hydroxylated (101) face of α-cristobalite SiO2 with 4.9 OH nm⁻² present as single silanols, band of the Si-O stretch of O bonded to La and Si (the higher in wavenumber of 2 such; one mode per cell) at the reacting site after the step La-O-H* + Hf(NMe2)4 → La-O-Hf(NMe2)3* + HNMe2 (earlier: LaCp3 binds at O-H and loses Cp as CpH, then H2O replaces the grafted group's Cp with OH, releasing CpH (twice)), 1.6 nm² surface cell
functional: GGA-PBEsol
remark: another conformer than in r2SCAN+rVV10; other bonds also changed, which the equation doesn't show; the product may have lower forms
mean length of the stretching bonds: 1.597 Å